First-principles data

| Compound | Space group | Case | Theory | Remark | Result | experiment |
|---|---|---|---|---|---|---|
| ZrTi2NiSi4 | Pmm2, no. 25 | - | LDA (VWN) | - | DOS within ~0.2 eV of EF 0.663 states/eV per atom | - |
| AlB2-type hafnium diboride | P6/mmm, no. 191 | - | r2SCAN+rVV10 | - | DOS within ~0.2 eV of EF 0.095 states/eV per atom; G_VRH 258.7 GPa; Young's modulus (Voigt–Reuss–Hill average) 585.1 GPa; elastic stiffness constant C11 633.8 GPa; elastic stiffness constant C12 63.26 GPa; elastic stiffness constant C13 129.7 GPa | shear modulus 236 GPa (hexagonal, average shear modulus), Young's modulus 500 GPa (298 K) |
| NiB | Cmcm | +1.5% uniaxial strain along [001], other dimensions held | DFT (PBEsol) | - | DOS within ~0.2 eV of EF 0.288 states/eV per atom; Fermi-surface average of vF 4.772 10⁵ m/s; energy difference ΔE with respect to the unstrained lattice 2.326 meV/atom; tension-positive uniaxial stress 6.288 GPa | - |
| Ge2V2O5 | P-3m1, no. 164 | - | rev-vdW-DF2 | - | DOS within ~0.2 eV of EF 0.445 states/eV per atom; spin polarization around the Fermi energy 64.13 %; largest atomic spin magnetic moment 1.105 μ_B | - |
| TiWO5 | Amm2, no. 38 | ε_biax = -3% in the (100) plane | DFT (PBE) | - | DOS within ~0.2 eV of EF 0.096 states/eV per atom; average of the two in-plane principal stresses (tension taken as positive) -16.81 GPa | - |
| NbWMoS6 | Cm, no. 8 | ε_biax = +3% in the (010) plane | GFN1-xTB (tight binding) | - | DOS within ~0.2 eV of EF 0.649 states/eV per atom; energy difference ΔE with respect to the unstrained lattice 10.32 meV/atom; average of the two in-plane principal stresses (tension taken as positive) 2.961 GPa | - |
| L12 NbRu3 | - | - | r2SCAN+rVV10 | - | DOS within ~0.2 eV of EF 1.045 states/eV per atom; Fermi-surface average of vF 5.179 10⁵ m/s; G_VRH 139.5 GPa; Young's modulus (Voigt–Reuss–Hill average) 361.7 GPa; elastic stiffness constant C11 416.9 GPa; elastic stiffness constant C12 235.1 GPa | - |
| WCrGe2Si2 | Amm2, no. 38 | (001) plane strained biaxially by +3%, remaining dimensions unchanged | DFT (PBE) | doubtful | DOS within ~0.2 eV of EF 0.192 states/eV per atom | - |
| tantalum trialuminide | I4/mmm, no. 139 | lattice parameters set to HfAl3 values | WC | - | DOS within ~0.2 eV of EF 0.207 states/eV per atom; Fermi-surface average of vF 3.479 10⁵ m/s | - |
| L12 Ni3Pt | Pm-3m, no. 221 | ε_biax = +0.75% in the (001) plane | DFT (PBE) | - | DOS within ~0.2 eV of EF 1.641 states/eV per atom; Fermi-surface average of vF 2.497 10⁵ m/s; spin polarization around the Fermi energy -67.99 %; largest atomic spin magnetic moment 0.728 μ_B; energy difference ΔE with respect to the unstrained lattice 1.026 meV/atom; average of the two in-plane principal stresses (tension taken as positive) 1.867 GPa | - |
| B2 ScRu | Pm-3m | - | DFT-LDA | - | DOS within ~0.2 eV of EF 0.846 states/eV per atom; Fermi-surface average of vF 5.545 10⁵ m/s | - |
| TiNbC2 | P4/mmm, no. 123 | - | DFT (PBE) | - | DOS within ~0.2 eV of EF 0.316 states/eV per atom; Fermi-surface average of vF 6.321 10⁵ m/s | - |
| WMo3 | P2/m | +3% biaxial strain in the (001) plane, other dimensions held | DFT (PBE) | - | DOS within ~0.2 eV of EF 0.592 states/eV per atom | - |
| InBAsSb | R3m, no. 160 | - | SCAN | - | DOS within ~0.2 eV of EF 0.342 states/eV per atom; Fermi-surface average of vF 9.409 10⁵ m/s | - |
| NiAs-type titanium(II) sulfide | - | +1% [0001] uniaxial strain | DFT (PBE) | - | DOS within ~0.2 eV of EF 0.580 states/eV per atom; Fermi-surface average of vF 2.670 10⁵ m/s; energy difference ΔE with respect to the unstrained lattice 0.938 meV/atom; tension-positive uniaxial stress 2.322 GPa | - |
| SnSi4C3Ge2 | R3m, no. 160 | - | GFN1-xTB (tight binding) | - | DOS within ~0.2 eV of EF 0.121 states/eV per atom | - |